DFT results

According to HSE06@PBE, a sheet of CdTeMoO6 (+1.5% biaxial strain in its plane) has a VBM depth below vacuum of 8.73 eV.